the high-k/metal gate stack of TiN, 2.2 nm HfO2 and 0.7 nm interfacial SiO2 with 3 Al at the cap plane, 3 atom(s) missing from the O plane and 4 missing from the contact plane was studied in PBE, where its threshold voltage equals 0.789 V, its base-10 logarithm of the gate leakage current density equals -9.79 A/cm², its number of channel carriers per unit area equals 0.0210 10¹²/cm², its effective WF equals 5.00 eV and its work of separation per unit area equals 5.75 J m⁻².
Within drift-diffusion with the PBEsol/HSE06 barrier, the MoC metal gate on 2.3 nm HfO2 over 0.4 nm SiO2 (cap plane: 1 Sc, oxygen plane: 3 N, contact plane: 2 Re) is found to have a threshold voltage of 0.456 V.
TiC on 2.8 nm HfO2 and 0.4 nm SiO2, cap plane with 1 Sc, oxygen plane with 3 N, contact plane with 4 Ta was studied in PBE, where its threshold voltage equals -0.129 V, its number of channel carriers per unit area equals 14.6 10¹²/cm², its effective WF equals 4.08 eV and its work of separation per unit area equals 6.54 J m⁻².